Calculated properties

tetragonal VRu in P4/mmm | rMS-RPBEl | electronic density of states near the Fermi level (within about 0.2 eV): 1.570 states/eV per atom | average Fermi velocity: 3.121 10⁵ m/s
hexagonal CuAl in P6/mmm | SOGGA | electronic density of states near the Fermi level (within about 0.2 eV): 0.284 states/eV per atom
orthorhombic Nb8Tl in Fmmm | DFT-r2SCAN | electronic density of states near the Fermi level (within about 0.2 eV): 0.916 states/eV per atom
orthorhombic Ge2SiC in Pmm2, +3% biaxial strain in the (001) plane | sX-LDA | electronic density of states near the Fermi level (within about 0.2 eV): 0.180 states/eV per atom | average Fermi velocity: 9.919 10⁵ m/s
rhombohedral Ge6SiC in R3m, -1% uniaxial strain along [0001] | MS-B86bl | electronic density of states near the Fermi level (within about 0.2 eV): 0.061 states/eV per atom
ScAgSn in F-43m | DFT-r2SCAN | electronic density of states near the Fermi level (within about 0.2 eV): 0.116 states/eV per atom
orthorhombic ScAlSn in Cmcm | WC | electronic density of states near the Fermi level (within about 0.2 eV): 0.424 states/eV per atom
hexagonal LaCu2Al in P63/mmc | DFT-HSE06 | electronic density of states near the Fermi level (within about 0.2 eV): 0.629 states/eV per atom
ScAgGa in P-6m2, -0.75% uniaxial strain along [1-100] | DFT-HSE06 | electronic density of states near the Fermi level (within about 0.2 eV): 0.453 states/eV per atom | average Fermi velocity: 5.851 10⁵ m/s | strain-induced change in total energy: 0.452 meV per atom | uniaxial normal stress (compression negative): -1.194 GPa
monoclinic TiCu2Al3 in Pm | DFT-HSE06 | electronic density of states near the Fermi level (within about 0.2 eV): 0.292 states/eV per atom
trigonal Sn3TeS2Se3 in P3m1, on the lattice of Pt3TeS2Se3 | LDA (VWN) | electronic density of states near the Fermi level (within about 0.2 eV): 0.221 states/eV per atom
HfTiAg4Al2 in P-6m2 | DFT-PBEsol | electronic density of states near the Fermi level (within about 0.2 eV): 0.484 states/eV per atom | shear modulus (VRH average): 51.94 GPa | modulus of elasticity (Hill average): 137.1 GPa | elastic modulus C11: 197.5 GPa | elastic modulus C12: 106.0 GPa | elastic modulus C13: 76.51 GPa